Q: What does DFT (LDA) give for the (1 1 1) facet of Ni (space group Fm-3m, No. 225) (slab thickness = 5.9 Å)?
A: The net spin moment is 0.72 μB per atom.

Q: What does DFT-PBE give for Fe4Ni3 (space group C2/m, No. 12)?
A: The net spin moment is 1.73 μB per atom.

Task: estimate the DFT-PBE result for the (1 1 1) facet of bcc Fe (space group Im-3m, No. 229) (slab thickness = 5.6 Å).
Answer: net spin moment 2.64 μB per atom

Task: estimate the RPBE result for the (11-20) facet of CoAg (space group P-6m2, No. 187) (slab thickness = 4.1 Å).
Answer: net spin moment 0.93 μB per atom

Q: What does DFT (LDA) give for CdCl2-type NiCl2?
A: The net spin moment is 0.67 μB per atom.

Q: What does DFT (LDA) give for the (100) surface of Cu2Sb-type MnAlGe (space group P4/nmm) (7.7 Å film)?
A: The net spin moment is 0.74 μB per atom.

Task: estimate the DFT-PBE result for L10 NiPd (space group P4/mmm, No. 123).
Answer: net spin moment 0.52 μB per atom

Q: What does r2SCAN+rVV10 give for the (0 0 1) facet of LaMnSi2 (space group Cmcm, No. 63) (slab thickness = 6.0 Å)?
A: The net spin moment is 0.67 μB per atom.

Task: estimate the DFT-PBEsol result for the (0 1 0) facet of Fe2Co (space group Fmmm, No. 69) (slab thickness = 9.9 Å).
Answer: net spin moment 2.31 μB per atom

Task: estimate the DFT (LDA) result for a nanosheet of monoclinic CrCl3 (2-layer stack).
Answer: net spin moment 0.75 μB per atom

Task: estimate the revPBE result for a nanosheet of ordered CrOBr0.5Cl0.5.
Answer: net spin moment 1.00 μB per atom

Q: What does DFT-PBE give for the (11-20) facet of CoPd (space group P-6m2, No. 187) (slab thickness = 5.3 Å)?
A: The net spin moment is 1.15 μB per atom.

Q: What does DFT-PBE give for Pd2Co3 (space group C2/m, No. 12)?
A: The net spin moment is 1.20 μB per atom.

Q: What does DFT-PBE give for MnVFe2Co2Si2 (space group P-4m2, No. 115)?
A: The net spin moment is 0.75 μB per atom.

Task: estimate the DFT (LDA) result for the (1 0 1) facet of CsMn2P2 (space group I4/mmm, No. 139) (slab thickness = 11.1 Å).
Answer: net spin moment 0.85 μB per atom

Q: What does LAK give for VHfZrNbO8 (space group I-4, No. 82)?
A: The net spin moment is 0.17 μB per atom.